Calculated properties

According to r2SCAN meta-GGA, the (11-21) surface of La6MoSb2 (P-62m) has a surface energy per unit area of 0.72 J/m².
At the r²SCAN+rVV10 level, the (0001) face of Rh₃SbTe₂ (P6₃/mmc) shows a surface energy per unit area of 0.22 J/m².
At the r²SCAN+rVV10 level, the (111) face of As₂S₃ (Ia3̄) shows a surface energy per unit area of 0.34 J/m².
At the r2SCAN meta-GGA level, the (211) face of Sc₂InGa₂ (P4/mbm) shows a surface energy per unit area of 1.22 J/m².
According to r2SCAN meta-GGA, the (100) face of Ni₁₄Pd₂B (I4/mmm) has a surface energy per unit area of 2.19 J/m².
At the r²SCAN+rVV10 level, the (001) surface of TiNiAu (P4/nmm) (no spin) shows a surface energy per unit area of 1.93 J/m².
According to r2SCAN meta-GGA, the (201) face of LaCu₁₆Hg₇AlSi₇Te₃₂ (P4̄2m) (remark: perhaps lowered by a distortion) has a surface energy per unit area of 0.32 J/m².
At the r2SCAN meta-GGA level, the (10-10) surface of LuPtP (P-6m2) shows a surface energy per unit area of 1.63 J/m².
At the r²SCAN+rVV10 level, the (001) face of RbSiF₅ (Cm) shows a surface energy per unit area of 0.04 J/m².
According to r²SCAN+U, the (21̄1̄3) face of BaNi₃O₇ (R3̄) (spin-restricted) has a surface energy per unit area of 1.18 J/m².
According to r²SCAN+rVV10, the (0001) surface of RePt3 (R-3m) has a surface energy per unit area of 1.94 J/m².
According to r2SCAN meta-GGA, the (010) surface of olivine-type CaYGaO4 (Pnma) has a surface energy per unit area of 1.34 J/m².